Simulation summary

Crystal & Space group & Functional & Result \\
\hline
Rb2Ag2MgBr6 & C2/m & r2SCAN with spin–orbit coupling & valence spin splitting 0.00 meV; valence spin splitting coefficient α 0.00 eV Å; conduction spin splitting 0.00 meV; conduction spin splitting coefficient α 0.00 eV Å \\
monoclinic LiPaTiO5 & C2/c & r2SCAN meta-GGA & mean electron mass 20.00 m_e \\
monoclinic Ba2EuPuO6 & P2_1/c & r2SCAN+U & electrons per atom (filled shells, Pu 6d) 1.7; band centre from the valence band top (filled shells, Pu 6d) -3.15 eV; electrons per atom (filled shells, Pu 5f) 4.6; band centre from the valence band top (filled shells, Pu 5f) -1.70 eV; electrons per atom (filled shells, O 2p) 4.9; band centre from the valence band top (filled shells, O 2p) -2.19 eV \\
monoclinic C9H8O & P2_1/c & HSE06 hybrid DFT & computed least direct gap 3.56 eV; computed band gap with spin-orbit coupling 3.47 eV \\